DFT results

When TbAl2Ge2 (0001) in P-3m1 is calculated with r2SCAN+rVV10, the work function is 4.17 eV. When GeSiTe3 in P-31m is calculated with Boltzmann equation in r2SCAN+rVV10 (remark: without scattering by electrons; metallic, and in good metals electrons carry most of the heat; the lattice part leaves out scattering by electrons, so may be too high), the ratio of the lattice thermal conductivity in r2SCAN with dispersion forces at 300 K in the best direction to that in the worst is 2.86 and the lattice thermal conductivity in its worst direction at 300 K by the Boltzmann equation in r2SCAN is 1.03 W/(m K). When YCr(BO3)2 in R-3 is calculated with DFT (r2SCAN) (remark: the magnetic order is undecided), the magnetic moment is 0.00 μB per atom. When Pb4La2O7 in P-1 is calculated with DD-r2SCANH with spin-orbit coupling, the calculated band gap is 3.66 eV. We ran DFT (r2SCAN) on Zr2TaTe6 in C2/m and found that its ratio of the second-greatest to the greatest of the three principal plasma energies is 0.94, its share of sunlight that a flat surface absorbs is 56 %, its plasmonic quality −ε1/ε2 at 1550 nm is 0.09, its reflectance at 1550 nm is 53 % and its contrast of the reflectance between polarisations at 1550 nm is 23 points. We ran AMSET without the carriers' screening of phonons (r2SCAN's bands fitted to HSE06's, with spin-orbit coupling) on Li2SiS3 in Cmc21 and found that its share of polar phonons in the pure crystal's scattering of electrons at 600 K is 93 %, its ratio of the best axis's peak power factor with electrons at 600 K by AMSET to the worst axis's at that doping is 2.9, its peak power factor with electrons at 600 K by AMSET along the best axis is 10.7 μW/(cm K²), its conductivity with 10¹⁹ electrons per cm³ at 600 K by AMSET is 15 S/cm and its mobility with 10¹⁹ electrons per cm³ at 600 K by AMSET is 9 cm²/(V s). When Ba3Sn2N2 (101) in P21/m is calculated with DFT (r2SCAN), the surface energy is 0.62 J/m². When Cu2HgSnSeS3 in Cm is calculated with DFT (r2SCAN) (remark: without scattering by electrons), the lattice thermal conductivity along a at 300 K by the Boltzmann equation in r2SCAN is 1.96 W/(m K), the lattice thermal conductivity along b at 300 K by the Boltzmann equation in r2SCAN is 1.71 W/(m K), the lattice thermal conductivity along c at 300 K by the Boltzmann equation in r2SCAN is 1.61 W/(m K), the mean lattice thermal conductivity with one isotope of each element at 300 K by the Boltzmann equation in r2SCAN is 1.70 W/(m K) and the lattice thermal conductivity in its best direction at 300 K by the Boltzmann equation in r2SCAN is 1.96 W/(m K).